First-principles data

F_O defect in amorphous InGaZnO4 with a low mass density of 5.53 g cm⁻³, charge state +1, fluoride ion, bond lengths F–Ga 1.86 Å and F–In 2.24 Å by r²SCAN (remark: a learned potential made the glass) => highest harmonic frequency from a partial Hessian of the defect atoms only 476 1/cm, net charge on that F (Bader partitioning) -0.78 e